GFN1-xTB (tight binding) run on Si2GeSn (P-4m2), -0.75% equibiaxial strain in (001) finished: volume per atom = 24.8 A^3/atom
LDA run on gamma-TiAl (P4/mmm), at 3 GPa finished: density of states within about 0.2 eV of the Fermi energy = 0.905 states/eV per atom, average vF = 3.682 10⁵ m/s